DFT results

AuCs2Br (Cmcm) / GGA-PBEsol / volume: 42.7 Å³ per atom